Ni2GeO4 in Fd-3m, at 5 GPa; rigid-ion Morse (force field); volume 9.9 Å3/atom
Fe₂InSi in P4/mmm, tetragonal; MACE-MPA-0 (machine-learned potential); G_VRH 50.66 GPa; Young's modulus (Voigt–Reuss–Hill average) 129.7 GPa; elastic modulus C11 156.0 GPa; elastic modulus C12 59.62 GPa; elastic modulus C13 78.78 GPa; elastic modulus C33 138.0 GPa
Ir₃RuO₈ in Immm, orthorhombic, uniaxial [100] strain of +2%; DFT-HSE06; N(E) within ~0.4 eV of EF 0.337 states/eV per atom; strain energy 6.890 meV atom⁻¹; uniaxial stress (tension positive) 10.85 GPa
Ag₆NiO₄ in P6₃mc, hexagonal; DFT-r2SCAN; maximum local spin moment 1.770 μB
NbCo₆Ti₅ in Cmmm, orthorhombic; DFT-PBEsol; formation energy -0.34 eV per atom
Hf₄VRuN₄ in Cm, monoclinic; DFT-HSE06; N(E) within ~0.2 eV of EF 0.286 states/eV per atom
ordered Mg₀.₅Hg₀.₅Te in Pmn2₁, orthorhombic; DFT-r2SCAN; volume 34.6 Å3/atom
CaAuGa6 in P4/mmm, -3% biaxial strain in the (001) plane; DFT-PBEsol; volume 19.2 Å3/atom
Sn3CGe2 in P-4m2, +0.75% uniaxial strain along [001]; DFT-r2SCAN; mean ε_trans -0.227 %
Ti₂TaMoGeSi in Pm, monoclinic; vdW-DF-cx; N(E) within ~0.4 eV of EF 0.703 states/eV per atom
Co₅Ir in P4/mmm, tetragonal, -1.5% (001) biaxial strain, out-of-plane dimension fixed; DFT-PBEsol (remark: doubtful); strain energy 9.908 meV atom⁻¹
Ga₅N₂Sb₃ in Cm, monoclinic; DFT-r2SCAN; formation energy 0.00 eV per atom